Relaxed structures from a DFT study of Cd on Si's site at the 30° Shockley partial in Si (Fd-3m)

They can include metastable forms and reference structures, such as a clean host or a free molecule. Learned potentials proposed many of the starting structures, and made any amorphous part.

The defect in the dipole's cell (CdSi575, charge +2), relaxed in r2SCAN:
576
Lattice="20.5541 -18.8822 0.9265 19.5229 18.8822 -0.7957 0 0 15.3992" pbc="T T T"
Si 11.983 6.643 -0.262
Si 11.993 9.022 -0.305
Si 27.568 9.825 -0.278
Si 25.378 6.679 -0.183
Si 25.359 9.028 -0.194
Si 14.232 9.801 -0.196
Si 14.26 12.168 -0.174
Si 16.548 3.529 -0.079
Si 23.219 3.535 -0.069
Si 16.496 5.886 -0.147
Si 23.168 5.889 -0.128
Si 18.721 6.667 -0.123
Si 18.704 9.025 -0.14
Si 20.927 9.808 -0.141
Si 20.938 12.167 -0.113
Si 16.499 12.948 -0.118
Si 23.156 12.954 -0.144
Si 23.193 15.311 -0.075
Si 21.012 2.743 -0.042
Si 16.562 15.309 -0.044
Si 18.801 16.106 -0.027
Si 12.377 -0.41 0.144
Si 18.914 -0.398 0.088
Si 25.51 -0.414 0.108
Si 14.549 0.388 0.074
Si 21.119 0.388 0.071
Si 19.052 -2.753 0.189
Si 12.423 -2.778 0.267
Si 25.749 -2.759 0.289
Si 28.091 -6.675 0.432
Si 10.289 -6.034 0.429
Si 10.283 -3.725 0.431
Si 8.048 -6.725 0.544
Si 30.343 -5.915 0.568
Si 30.378 -3.551 0.559
Si 5.877 -2.768 0.66
Si 32.621 -2.746 0.849
Si 5.953 -0.388 0.837
Si 3.787 0.415 0.929
Si 39.544 -0.408 1.053
Si 37.348 0.394 1.103
Si 4.062 2.768 1.159
Si 6.329 3.532 1.241
Si 32.801 -0.394 1.261
Si 6.375 5.895 1.325
Si 33.105 3.598 1.414
Si 33.129 5.938 1.467
Si 8.624 6.642 1.529
Si 30.898 2.851 1.622
Si 28.7 6.702 1.584
Si 28.688 9.045 1.614
Si 10.883 9.806 1.608
Si 9.184 -0.622 1.712
Si 10.947 2.694 1.685
Si 13.133 5.876 1.689
Si 26.498 5.896 1.726
Si 15.356 9.024 1.741
Si 24.25 9.806 1.739
Si 13.171 3.513 1.769
Si 26.535 3.54 1.774
Si 19.838 5.883 1.811
Si 15.364 6.662 1.764
Si 22.055 6.668 1.797
Si 22.034 9.022 1.781
Si 17.586 9.806 1.782
Si 17.607 12.167 1.809
Si 24.252 12.156 1.764
Si 19.834 12.954 1.819
Si 17.675 2.743 1.869
Si 24.335 2.747 1.858
Si 19.891 3.527 1.873
Si 19.889 15.312 1.893
Si 22.111 16.112 1.87
Si 15.594 -0.401 2.047
Si 22.223 -0.405 2.014
Si 28.8 -0.405 1.964
Si 11.244 0.368 2.041
Si 17.8 0.389 2.012
Si 24.406 0.393 2.004
Si 17.957 -16.12 2.084
Si 20.182 -15.321 2.068
Si 20.238 -12.963 2.15
Si 20.176 -3.539 2.125
Si 15.727 -2.757 2.134
Si 22.392 -2.758 2.138
Si 15.818 -12.164 2.196
Si 22.467 -12.18 2.169
Si 15.821 -9.813 2.227
Si 22.486 -9.819 2.204
Si 18.037 -9.031 2.194
Si 18.015 -6.676 2.185
Si 24.707 -6.682 2.239
Si 13.571 -5.909 2.241
Si 20.232 -5.895 2.18
Si 13.527 -3.554 2.194
Si 30.867 0.595 2.246
Si 11.387 -9.071 2.337
Si 24.718 -9.044 2.256
Si 26.939 -5.9 2.326
Si 26.898 -3.538 2.252
Si 9.17 -2.881 2.322
Si 29.125 -2.726 2.349
Si 29.2 -9.86 2.42
Si 11.374 -6.731 2.364
Si 31.467 -6.706 2.512
Si 6.941 -5.952 2.487
Si 6.96 -3.614 2.536
Si 33.707 -5.923 2.673
Si 7.254 0.369 2.69
Si 33.762 -3.558 2.753
Si 36.021 -2.782 2.817
Si 2.718 -0.401 2.844
Si 0.525 0.402 2.895
Si 36.284 -0.424 3.022
Si 34.113 0.375 3.104
Si 7.475 2.708 3.15
Si 34.195 2.756 3.289
Si 32.026 6.712 3.41
Si 9.745 3.431 3.542
Si 29.787 3.709 3.51
Si 9.75 5.821 3.488
Si 29.785 6.019 3.524
Si 11.988 6.635 3.594
Si 11.996 9.011 3.557
Si 27.581 9.812 3.565
Si 14.314 2.734 3.735
Si 27.647 2.763 3.696
Si 16.491 5.881 3.704
Si 23.176 5.889 3.72
Si 18.716 6.665 3.728
Si 25.388 6.68 3.658
Si 18.703 9.024 3.709
Si 25.365 9.031 3.651
Si 14.232 9.802 3.658
Si 20.926 9.81 3.708
Si 14.258 12.171 3.683
Si 20.944 12.169 3.734
Si 16.497 12.948 3.738
Si 23.163 12.96 3.702
Si 21.017 2.744 3.808
Si 16.54 3.523 3.774
Si 23.225 3.535 3.78
Si 16.557 15.308 3.818
Si 23.215 15.317 3.768
Si 18.792 16.106 3.831
Si 18.934 -0.397 3.939
Si 25.514 -0.404 3.94
Si 21.13 0.39 3.929
Si 27.687 0.394 3.86
Si 21.273 -16.113 3.989
Si 16.877 -15.318 4.03
Si 23.514 -15.319 4.015
Si 19.056 -2.752 4.041
Si 14.439 0.384 3.957
Si 16.916 -12.96 4.105
Si 23.575 -12.96 4.098
Si 19.135 -12.174 4.082
Si 19.146 -9.815 4.117
Si 21.37 -9.035 4.125
Si 21.351 -6.677 4.115
Si 16.904 -5.895 4.111
Si 23.577 -5.9 4.148
Si 16.848 -3.541 4.06
Si 23.523 -3.543 4.086
Si 12.416 -2.775 4.124
Si 25.743 -2.751 4.136
Si 12.225 -0.428 4.051
Si 25.817 -12.187 4.167
Si 12.508 -9.837 4.236
Si 25.844 -9.82 4.194
Si 14.713 -9.032 4.161
Si 14.693 -6.681 4.156
Si 28.084 -9.044 4.316
Si 28.094 -6.665 4.275
Si 10.246 -5.915 4.284
Si 10.224 -3.553 4.295
Si 30.346 -3.463 4.327
Si 8.045 -6.723 4.393
Si 30.334 -5.853 4.377
Si 5.918 -2.787 4.502
Si 6.132 -0.426 4.626
Si 32.634 -2.744 4.663
Si 3.924 0.397 4.733
Si 30.93 0.603 4.707
Si 39.501 -0.408 4.938
Si 32.987 -0.41 5.005
Si 37.308 0.396 4.998
Si 4.082 2.76 4.998
Si 6.344 3.523 5.075
Si 33.132 3.61 5.232
Si 6.384 5.891 5.166
Si 30.931 2.862 5.341
Si 33.14 5.948 5.312
Si 8.63 6.646 5.374
Si 10.874 9.839 5.447
Si 13.126 5.861 5.546
Si 28.693 6.733 5.48
Si 28.686 9.067 5.487
Si 10.919 2.68 5.551
Si 13.156 3.495 5.626
Si 26.538 3.554 5.619
Si 26.496 5.909 5.579
Si 15.359 6.654 5.615
Si 22.056 6.669 5.643
Si 15.356 9.017 5.591
Si 22.034 9.023 5.629
Si 17.587 9.801 5.632
Si 24.246 9.812 5.581
Si 24.246 12.159 5.614
Si 28.988 -0.361 5.697
Si 17.679 2.745 5.717
Si 24.341 2.749 5.71
Si 19.894 3.53 5.721
Si 19.84 5.886 5.659
Si 17.612 12.162 5.658
Si 19.84 12.952 5.667
Si 19.899 15.311 5.737
Si 22.124 16.112 5.712
Si 17.821 0.392 5.845
Si 17.955 -16.117 5.943
Si 20.18 -15.316 5.925
Si 15.626 -0.401 5.86
Si 22.241 -0.4 5.871
Si 24.436 0.395 5.856
Si 20.238 -12.957 6.002
Si 15.827 -12.155 6.042
Si 22.467 -12.171 6.022
Si 18.041 -9.025 6.046
Si 18.017 -6.671 6.04
Si 20.235 -5.891 6.034
Si 13.534 -3.555 6.043
Si 20.178 -3.535 5.979
Si 15.734 -2.755 5.979
Si 22.394 -2.753 5.992
Si 11.089 0.349 5.991
Si 15.825 -9.805 6.078
Si 22.49 -9.81 6.054
Si 24.723 -9.031 6.107
Si 24.719 -6.667 6.087
Si 13.578 -5.908 6.085
Si 26.922 -3.51 6.092
Si 11.389 -9.066 6.164
Si 11.379 -6.729 6.166
Si 26.954 -5.878 6.17
Si 29.158 -2.689 6.172
Si 29.202 -9.854 6.266
Si 31.446 -6.659 6.343
Si 6.936 -5.956 6.341
Si 9.144 -2.871 6.299
Si 6.943 -3.618 6.415
Si 33.694 -5.908 6.524
Si 33.737 -3.541 6.604
Si 2.782 -0.401 6.644
Si 7.089 0.399 6.643
Si 35.998 -2.771 6.67
Si 0.588 0.402 6.708
Si 36.18 -0.406 6.907
Si 9.139 -0.619 6.957
Si 33.981 0.42 6.995
Si 7.445 2.727 7.021
Si 34.165 2.783 7.144
Si 29.844 3.575 7.328
Si 9.743 5.83 7.34
Si 32.033 6.722 7.257
Si 9.729 3.442 7.398
Si 29.827 5.928 7.359
Si 11.981 6.646 7.439
Si 11.991 9.026 7.395
Si 27.568 9.831 7.42
Si 27.66 2.779 7.533
Si 25.371 6.702 7.495
Si 25.355 9.044 7.494
Si 14.232 9.803 7.502
Si 14.26 12.17 7.522
Si 27.844 0.43 7.618
Si 14.327 2.734 7.583
Si 16.547 3.53 7.623
Si 23.222 3.535 7.626
Si 16.497 5.887 7.554
Si 23.169 5.891 7.569
Si 18.721 6.667 7.579
Si 18.705 9.025 7.561
Si 20.927 9.809 7.559
Si 20.938 12.167 7.588
Si 16.5 12.948 7.58
Si 23.157 12.954 7.556
Si 23.194 15.311 7.626
Si 25.637 -0.387 7.749
Si 21.015 2.745 7.657
Si 16.564 15.309 7.654
Si 18.803 16.107 7.672
Si 21.29 -16.112 7.832
Si 12.374 -0.41 7.846
Si 18.922 -0.395 7.798
Si 14.546 0.387 7.779
Si 21.13 0.39 7.783
Si 16.864 -15.316 7.883
Si 23.528 -15.319 7.856
Si 23.583 -12.959 7.942
Si 19.135 -12.171 7.934
Si 16.847 -3.534 7.914
Si 23.542 -3.528 7.933
Si 19.058 -2.749 7.895
Si 16.914 -12.956 7.956
Si 25.824 -12.188 8.011
Si 19.151 -9.811 7.967
Si 25.848 -9.818 8.042
Si 14.712 -9.03 8.012
Si 21.375 -9.028 7.976
Si 14.687 -6.679 8.009
Si 21.363 -6.668 7.964
Si 16.899 -5.889 7.963
Si 23.59 -5.888 7.998
Si 12.422 -2.778 7.967
Si 25.767 -2.737 7.98
Si 12.497 -9.815 8.086
Si 28.093 -6.655 8.125
Si 10.289 -6.032 8.128
Si 10.283 -3.724 8.131
Si 28.086 -9.037 8.164
Si 8.048 -6.721 8.243
Si 30.327 -5.829 8.23
Si 30.329 -3.433 8.188
Si 5.878 -2.769 8.36
Si 32.61 -2.726 8.526
Si 5.951 -0.389 8.539
Si 3.786 0.415 8.632
Si 39.563 -0.408 8.752
Si 37.373 0.397 8.8
Si 32.874 -0.384 8.916
Si 4.063 2.769 8.86
Si 6.33 3.535 8.941
Si 6.376 5.899 9.024
Si 33.127 3.619 9.106
Si 33.143 5.956 9.164
Si 8.624 6.651 9.228
Si 30.909 2.916 9.284
Si 28.703 6.729 9.289
Si 28.69 9.065 9.318
Si 10.875 9.838 9.293
Si 9.182 -0.623 9.413
Si 10.946 2.694 9.385
Si 26.521 3.613 9.425
Si 13.133 5.877 9.388
Si 26.491 5.948 9.403
Si 15.355 9.027 9.44
Si 24.251 9.805 9.439
Si 13.17 3.514 9.469
Si 19.84 5.884 9.511
Si 15.364 6.665 9.464
Si 22.056 6.668 9.496
Si 22.036 9.022 9.481
Si 17.586 9.808 9.482
Si 17.605 12.169 9.51
Si 24.253 12.154 9.465
Si 19.833 12.954 9.52
Si 28.854 -0.339 9.613
Si 17.677 2.744 9.569
Si 24.349 2.757 9.551
Si 19.894 3.528 9.572
Si 19.888 15.313 9.594
Si 22.111 16.111 9.572
Si 15.595 -0.4 9.749
Si 22.296 -0.391 9.701
Si 11.241 0.369 9.742
Si 17.801 0.391 9.714
Si 24.513 0.404 9.675
Si 17.967 -16.116 9.783
Si 20.19 -15.316 9.768
Si 20.243 -12.957 9.85
Si 20.195 -3.527 9.829
Si 15.728 -2.754 9.835
Si 22.419 -2.744 9.844
Si 30.938 0.646 9.783
Si 15.83 -12.151 9.895
Si 22.472 -12.172 9.869
Si 15.83 -9.801 9.927
Si 22.493 -9.811 9.904
Si 18.046 -9.02 9.894
Si 18.025 -6.666 9.886
Si 24.721 -6.666 9.939
Si 13.574 -5.904 9.942
Si 20.245 -5.883 9.881
Si 13.528 -3.55 9.894
Si 26.921 -3.509 9.947
Si 11.392 -9.06 10.039
Si 24.726 -9.031 9.956
Si 26.953 -5.876 10.024
Si 9.169 -2.882 10.023
Si 29.2 -9.848 10.117
Si 11.377 -6.723 10.065
Si 29.136 -2.668 10.053
Si 31.452 -6.66 10.183
Si 6.942 -5.954 10.189
Si 6.96 -3.615 10.237
Si 33.703 -5.914 10.364
Si 33.753 -3.551 10.435
Si 7.253 0.37 10.39
Si 36.017 -2.779 10.509
Si 2.717 -0.402 10.549
Si 0.524 0.402 10.602
Si 36.312 -0.426 10.714
Si 34.145 0.374 10.79
Si 7.474 2.709 10.85
Si 34.198 2.754 10.984
Si 32.037 6.725 11.109
Si 9.744 3.434 11.241
Si 29.805 3.735 11.199
Si 9.75 5.825 11.185
Si 29.799 6.04 11.224
Si 11.992 9.025 11.243
Si 27.622 2.903 11.347
Si 11.985 6.645 11.287
Si 27.583 9.812 11.273
Si 27.735 0.601 11.439
Si 14.315 2.735 11.434
Si 16.491 5.883 11.404
Si 23.179 5.89 11.418
Si 18.717 6.665 11.428
Si 25.39 6.682 11.361
Si 18.704 9.024 11.409
Si 25.366 9.031 11.355
Si 14.229 9.808 11.355
Si 20.927 9.809 11.408
Si 14.252 12.177 11.378
Si 20.943 12.169 11.434
Si 16.492 12.951 11.437
Si 23.165 12.956 11.404
Si 21.024 2.746 11.505
Si 16.54 3.524 11.473
Si 23.231 3.536 11.475
Si 16.548 15.312 11.516
Si 23.215 15.314 11.47
Si 18.786 16.106 11.53
Si 18.956 -0.394 11.627
Si 21.16 0.392 11.609
Si 21.274 -16.112 11.691
Si 16.88 -15.316 11.727
Si 23.515 -15.317 11.716
Si 19.063 -2.749 11.739
Si 12.223 -0.428 11.75
Si 25.611 -0.361 11.656
Si 14.437 0.385 11.656
Si 16.92 -12.958 11.805
Si 23.577 -12.957 11.798
Si 19.139 -12.168 11.782
Si 19.153 -9.809 11.817
Si 21.378 -9.024 11.825
Si 21.367 -6.663 11.815
Si 16.908 -5.89 11.81
Si 16.853 -3.537 11.759
Si 23.566 -3.515 11.794
Si 12.415 -2.774 11.824
Si 25.819 -12.182 11.866
Si 12.515 -9.827 11.936
Si 25.847 -9.814 11.893
Si 14.719 -9.025 11.861
Si 14.697 -6.676 11.856
Si 23.596 -5.879 11.85
Si 25.803 -2.716 11.851
Si 28.086 -9.033 12.016
Si 28.1 -6.649 11.976
Si 10.246 -5.914 11.986
Si 10.224 -3.553 11.995
Si 8.046 -6.723 12.097
Si 30.339 -5.836 12.075
Si 30.351 -3.438 12.052
Si 5.918 -2.788 12.203
Si 31.011 0.595 12.161
Si 6.131 -0.427 12.327
Si 32.646 -2.753 12.359
Si 3.923 0.396 12.436
Si 39.49 -0.407 12.645
Si 33.011 -0.425 12.676
Si 37.292 0.395 12.709
Si 4.082 2.759 12.699
Si 6.344 3.523 12.775
Si 33.115 3.589 12.925
Si 6.384 5.89 12.865
Si 30.911 2.802 13.015
Si 33.132 5.933 13.01
Si 8.629 6.646 13.072
Si 10.876 9.834 13.143
Si 10.919 2.681 13.249
Si 13.124 5.866 13.24
Si 28.699 6.717 13.19
Si 28.689 9.056 13.193
Si 13.156 3.498 13.322
Si 26.532 3.557 13.333
Si 26.496 5.909 13.289
Si 15.358 6.656 13.313
Si 22.058 6.667 13.343
Si 15.353 9.02 13.288
Si 22.034 9.021 13.329
Si 17.586 9.803 13.33
Si 24.25 9.803 13.289
Si 24.248 12.152 13.318
Si 17.681 2.745 13.414
Si 24.336 2.755 13.412
Si 19.897 3.528 13.418
Si 19.841 5.884 13.358
Si 17.609 12.164 13.356
Si 19.837 12.952 13.366
Si 19.895 15.311 13.436
Si 22.121 16.111 13.411
Cd 29.028 -0.346 13.452
Si 17.827 0.392 13.532
Si 24.445 0.402 13.547
Si 17.95 -16.118 13.644
Si 20.177 -15.317 13.626
Si 15.63 -0.4 13.553
Si 22.25 -0.399 13.56
Si 20.237 -12.958 13.702
Si 15.82 -12.165 13.741
Si 22.467 -12.17 13.721
Si 18.039 -9.029 13.745
Si 18.017 -6.673 13.738
Si 20.236 -5.891 13.732
Si 13.534 -3.556 13.742
Si 20.182 -3.534 13.676
Si 15.733 -2.755 13.676
Si 22.4 -2.752 13.688
Si 11.089 0.35 13.69
Si 15.822 -9.812 13.777
Si 22.492 -9.809 13.754
Si 24.727 -9.029 13.807
Si 24.726 -6.663 13.79
Si 13.577 -5.91 13.784
Si 26.971 -3.49 13.822
Si 11.389 -9.069 13.865
Si 11.379 -6.731 13.867
Si 26.964 -5.87 13.879
Si 29.201 -9.854 13.964
Si 31.448 -6.666 14.04
Si 6.936 -5.956 14.043
Si 9.144 -2.871 14
Si 29.264 -2.814 14.014
Si 6.942 -3.619 14.116
Si 33.693 -5.911 14.228
Si 33.738 -3.544 14.309
Si 2.777 -0.402 14.345
Si 7.091 0.399 14.342
Si 35.993 -2.771 14.374
Si 0.581 0.401 14.411
Si 36.135 -0.404 14.614
Si 9.14 -0.619 14.656
Si 33.915 0.412 14.715
Si 7.446 2.727 14.72
Si 34.143 2.772 14.846
Si 29.835 3.487 15.04
Si 9.743 5.829 15.039
Si 32.021 6.697 14.957
Si 9.73 3.442 15.097
Si 29.824 5.865 15.06
Si 27.635 2.723 15.244
Si 14.327 2.735 15.28
Si 21.286 -16.114 15.533
Si 27.669 0.371 15.45
Si 16.848 -15.325 15.582
Si 23.525 -15.322 15.555
Si 23.58 -12.962 15.641
Si 19.128 -12.178 15.633
Si 16.842 -3.539 15.61
Si 23.527 -3.547 15.632
Si 16.905 -12.965 15.656
Si 25.822 -12.195 15.71
Si 19.145 -9.819 15.667
Si 25.844 -9.827 15.741
Si 14.704 -9.042 15.711
Si 21.369 -9.036 15.675
Si 14.682 -6.688 15.708
Si 21.353 -6.679 15.663
Si 16.894 -5.896 15.661
Si 23.579 -5.902 15.697
Si 12.49 -9.833 15.785
Si 28.082 -9.052 15.865
